Computed values

HfCp2Cl2 adsorbed on amorphous Si2N2O with 1.7 NH2, 3.4 OH and 3.4 NH per nm², coverage 0.85 per nm², intact by r²SCAN+rVV10 (remark: one small patch, and a learned potential made the glass; the surface is metastable, as it has a lower form) → deformation energy of the surface 0.07 eV, deformation energy of the adsorbate 0.02 eV, interaction energy of the deformed adsorbate and surface -1.03 eV, nonlocal dispersion term of the adsorption energy -0.56 eV
MoO₂Cl₂ on F-terminated monoclinic HfO₂(-111), 18.3 F per nm², 0.76 intact molecules per nm² by r²SCAN+rVV10 (remark: the surface is metastable, as it has a lower form; a bond of the surface opens) → deformation energy of the surface 0.76 eV, deformation energy of the adsorbate 0.41 eV, interaction energy of the deformed adsorbate and surface -2.28 eV, nonlocal dispersion term of the adsorption energy -0.42 eV, zero-point energy change on adsorption 0.04 eV, highest harmonic wavenumber of the adsorbate 1047 cm-1
EtCOOH adsorbed on β-Si3N4(0001) with 6.0 NH2 and 6.0 NH per nm², 0.67 intact molecules per nm² by r²SCAN+rVV10 → deformation energy of the surface 0.17 eV, deformation energy of the adsorbate 0.24 eV, interaction energy of the deformed adsorbate and surface -1.19 eV, nonlocal dispersion term of the adsorption energy -0.25 eV
CH₄ adsorption complex on an amorphous SiO₂ surface carrying Si-CH₃ groups (4.1 groups/nm²), 0.69 intact molecules per nm² by r²SCAN+rVV10 (remark: one small patch, and a learned potential made the glass) → deformation energy of the surface 0.00 eV, deformation energy of the adsorbate 0.00 eV, interaction energy of the deformed adsorbate and surface -0.20 eV, nonlocal dispersion term of the adsorption energy -0.13 eV, zero-point energy change on adsorption 0.02 eV, highest harmonic wavenumber of the adsorbate 3145 cm-1
TiF₄ on unpassivated NiSi(010) in Pnma notation (short axis = b), 0.89 intact molecules per nm² by r²SCAN+rVV10 (remark: partly dissociated, with a bond stretched by over 18%; the thin slab distorts; the surface is metastable, as it has a lower form) → deformation energy of the surface 0.18 eV, deformation energy of the adsorbate 4.21 eV, interaction energy of the deformed adsorbate and surface -6.19 eV, nonlocal dispersion term of the adsorption energy -0.36 eV, zero-point energy change on adsorption 0.01 eV, highest harmonic wavenumber of the adsorbate 746 cm-1
O₂ on TiN(111) capped by 1 ML O in the N lattice sites of the next layer, 1.08 intact molecules per nm² by r²SCAN+rVV10 (remark: an idealized termination; at best metastable, as a reacted form is lower in r2SCAN+rVV10; a bond of the surface opens) → deformation energy of the surface 2.68 eV, deformation energy of the adsorbate 1.37 eV, interaction energy of the deformed adsorbate and surface -6.24 eV, nonlocal dispersion term of the adsorption energy 0.01 eV, zero-point energy change on adsorption 0.05 eV, highest harmonic wavenumber of the adsorbate 980 cm-1
adsorbed SiH₂Cl₂ on Si(111):CH₃ with every surface Si site bearing one CH₃, 0.87 intact molecules per nm² by r²SCAN+rVV10 → deformation energy of the surface 0.00 eV, deformation energy of the adsorbate 0.00 eV, interaction energy of the deformed adsorbate and surface -0.27 eV, nonlocal dispersion term of the adsorption energy -0.18 eV, zero-point energy change on adsorption 0.01 eV, highest harmonic wavenumber of the adsorbate 2278 cm-1
(3-dimethylaminopropyl)dimethylindium adsorbed on bare wurtzite ZnO(10-10), 0.75 intact molecules per nm² by r²SCAN+rVV10 (remark: partly dissociated, with a bond stretched by over 18%) → deformation energy of the surface 0.49 eV, deformation energy of the adsorbate 1.12 eV, interaction energy of the deformed adsorbate and surface -4.00 eV, nonlocal dispersion term of the adsorption energy -0.76 eV
acetic acid adsorbed on bare Ge(100), with buckled dimers (p(2×2)), 0.78 intact molecules per nm² by r²SCAN+rVV10 → deformation energy of the surface 0.11 eV, deformation energy of the adsorbate 0.19 eV, interaction energy of the deformed adsorbate and surface -1.30 eV, nonlocal dispersion term of the adsorption energy -0.19 eV
Si2H6 adsorbed on hydroxylated monoclinic ZrO2(-111), with 4.5 bridging OH per nm², coverage 0.75 per nm², intact by r²SCAN+rVV10 (remark: a bond of the surface opens) → deformation energy of the surface 1.08 eV, deformation energy of the adsorbate 2.07 eV, interaction energy of the deformed adsorbate and surface -3.98 eV, nonlocal dispersion term of the adsorption energy -0.38 eV
EtOH adsorbed on fluorinated β-Ga2O3(010), with 2.9 terminal F and 8.7 bridging F per nm², 0.73 intact molecules per nm² by r²SCAN+rVV10 (remark: the surface is metastable, as it has a lower form) → deformation energy of the surface 0.48 eV, deformation energy of the adsorbate 0.09 eV, interaction energy of the deformed adsorbate and surface -2.52 eV, nonlocal dispersion term of the adsorption energy -0.26 eV
adsorption structure of SF₆ on bare, non-hydroxylated α-Al₂O₃(0001), 0.73 intact molecules per nm² by r²SCAN+rVV10 → deformation energy of the surface 0.09 eV, deformation energy of the adsorbate 0.13 eV, interaction energy of the deformed adsorbate and surface -0.69 eV, nonlocal dispersion term of the adsorption energy -0.23 eV
CO adsorbed on the clean C54 TiSi₂(001) surface, 0.64 intact molecules per nm² by r²SCAN+rVV10 (remark: the thin slab distorts; the surface is metastable, as it has a lower form) → deformation energy of the surface 0.33 eV, deformation energy of the adsorbate 1.47 eV, interaction energy of the deformed adsorbate and surface -3.81 eV, nonlocal dispersion term of the adsorption energy -0.15 eV, zero-point energy change on adsorption 0.07 eV, highest harmonic wavenumber of the adsorbate 1179 cm-1
adsorption of SiCl₄ on Ta-terminated θ-TaN(0001) (bare), 1.12 intact molecules per nm² by r²SCAN+rVV10 (remark: the surface is metastable, as it has a lower form; at best metastable, as a reacted form is lower in r2SCAN+rVV10) → deformation energy of the surface 0.12 eV, deformation energy of the adsorbate 0.04 eV, interaction energy of the deformed adsorbate and surface -0.95 eV, nonlocal dispersion term of the adsorption energy -0.55 eV, zero-point energy change on adsorption 0.01 eV, highest harmonic wavenumber of the adsorbate 582 cm-1
SiF₄ on H-terminated Si₀.₅Ge₀.₅(100)-(2×1), with one H per dimer atom, 0.82 intact molecules per nm² by r²SCAN+rVV10 (remark: one random arrangement of the alloy) → deformation energy of the surface 0.00 eV, deformation energy of the adsorbate 0.00 eV, interaction energy of the deformed adsorbate and surface -0.26 eV, nonlocal dispersion term of the adsorption energy -0.17 eV, zero-point energy change on adsorption 0.01 eV, highest harmonic wavenumber of the adsorbate 1021 cm-1
hexafluoroacetylacetone (enol) adsorbed on a free sheet of graphene, 0.77 intact molecules per nm² by r²SCAN+rVV10 → deformation energy of the surface 0.00 eV, deformation energy of the adsorbate 0.03 eV, interaction energy of the deformed adsorbate and surface -0.66 eV, nonlocal dispersion term of the adsorption energy -0.43 eV